Computed values

[G0W0 from r2SCAN, with spin-orbit coupling where it matters, averaged at 300 K, over all directions] Rb2BiNbO6 [Fm-3m]: mean electron mass by G0W0 = 0.26 mₑ
[G0W0 from r2SCAN, with spin-orbit coupling where it matters, averaged at 300 K, over all directions] CdNa4P2 [Cc, No. 9], start: r²SCAN, carriers: electrons: mean electron mass by G0W0 = 0.14 mₑ
[G0W0 from r2SCAN, with spin-orbit coupling where it matters, averaged at 300 K] In2Zn3As2Se2S [Imm2, No. 44], start: r²SCAN, carriers: electrons: mean electron mass by G0W0 = 0.10 mₑ
[G0W0 from r2SCAN, with spin-orbit coupling where it matters, averaged at 300 K, over all directions] spinel cadmium aluminum oxide [Fd-3m, No. 227], start: r²SCAN, carriers: electrons: mean electron mass by G0W0 = 0.34 mₑ
[G0W0 from r2SCAN, with spin-orbit coupling where it matters, averaged at 300 K, over all directions] wolframite-type gallium orthotantalate: mean electron mass by G0W0 = 0.97 mₑ
[G0W0 from r2SCAN, with spin-orbit coupling where it matters, averaged at 300 K, over all directions] Ba2BiNbO6 [R-3]: mean electron mass by G0W0 = 0.54 mₑ
[G0W0 from r2SCAN, with spin-orbit coupling where it matters, averaged at 300 K, over all directions] magnesium polonide [R-3m, No. 166], start: r²SCAN, carriers: electrons: mean electron mass by G0W0 = 0.05 mₑ
[G0W0 from HSE06, with spin-orbit coupling where it matters, averaged at 300 K, over all directions] InBiSrBaO6 [P21, No. 4], start: HSE06, carriers: electrons: mean electron mass by G0W0 = 0.37 mₑ